Task: estimate the r²SCAN + spin-orbit coupling result for trigonal rubidium silver gallium bromide (RbAgGa2Br8) [P-3, #147].
Answer: energy separation of the spin-split valence bands 0.00 meV, spin-splitting parameter α of the valence band 0.00 eV Å, conduction-band spin splitting Δ_c 0.00 meV and linear spin-splitting coefficient of the conduction band 0.00 eV Å

Q: What does r²SCAN+rVV10 give for orthorhombic rubidium protactinium telluride (Rb2Pa2Te5) [Cmce, #64]?
A: The unsigned on-site spin magnetic moment (Pa, w/ SOC) is 0.88 μB and the net spin moment with SOC is 1.86 μB per formula unit.